First-principles data

formula  space group  system  theory  remark  result
full-Heusler AlCo$_2$Fe  -  -0.75% uniaxial deformation along [111]  EAM (force field)  -  E$_{strain}$ 0.553 meV/atom; applied uniaxial stress (σ > 0 for tension) -1.974 GPa
CdI$_4$Li$_2$  P$\bar{4}$2m, #111  biaxial ε$_∥$ = +2.4%, (001) plane  r2SCAN  -  E$_{strain}$ 1.230 meV/atom; avg. in-plane stress (+ = tension) 0.207 GPa
CGeSi  P3m1, #156  -2% uniaxial deformation along [0001]  HSE06  doubtful  E$_{strain}$ 5.767 meV/atom
KSrRhF6  P312  +1% biaxial strain in the (11-20) plane  PBEsol  -  E$_{strain}$ 0.595 meV/atom; avg. in-plane stress (+ = tension) 0.581 GPa
BiSb3S4Te2  Cm  +2% uniaxial strain along [010], other dimensions held  r²SCAN+D3(BJ)  -  E$_{strain}$ 3.030 meV/atom; applied uniaxial stress (σ > 0 for tension) 1.726 GPa
BiSSbSeTe  Cm, #8  biaxial ε$_∥$ = -1%, (100) plane  r²SCAN+D3(BJ)  -  E$_{strain}$ 1.477 meV/atom; avg. in-plane stress (+ = tension) -0.816 GPa
wurtzite BeSe  P63mc  +3% biaxial strain in the (11-20) plane, other dimensions held  mBEEF  -  E$_{strain}$ 18.17 meV/atom; avg. in-plane stress (+ = tension) 5.443 GPa
AlB3N4  P-43m  +3% uniaxial strain along [111], other dimensions held  GFN1-xTB (tight binding)  -  E$_{strain}$ 10.78 meV/atom; applied uniaxial stress (σ > 0 for tension) 15.36 GPa